Simulation summary

## Zn7MgS4Se4 (space group P1)
DFT-HSE06 results
computed largest energy gap near the Fermi level: 2.831 eV
computed highest occupied to lowest unoccupied eigenvalue gap: 2.831 eV

## PbCaBa (space group Pnma), (1 0 0) surface, 8.8-Å-thick slab
DFT-r2SCAN results
avg. NN distance r_NN: 3.294 Å
film thickness t from the outermost nuclear positions: 7.977 Å
shortest nearest-neighbor distance: 3.075 Å

## AgNa2SbBr6 (space group R3), neutral missing Br atom (v_Br) (site 2 of 2), calculated in a cell of 30 atoms
DFT-r2SCAN results
cell spin magnetic moment: 1 μ_B
maximum local spin moment: 0.413 μ_B

## Fe2V3 (space group P4/mmm)
DFT-PBEsol results
remark: doubtful: two programs disagree under PBEsol
DOS spin polarization near E_F: 44.04 %